| Crystal | System | Method | Remark | Oxygen-17 quadrupolar coupling C_Q [MHz] |
|---|---|---|---|---|
| amorphous InGaZnO4 with a low mass density of 5.53 g cm⁻³ | O atom (bonded to 1 In and 2 Ga at 1.84 to 2.18 Å), defect-free, quenched sample 8 | HSE06 on r2SCAN geometries | such values missed their lab check; a learned potential made the glass | 6.35 |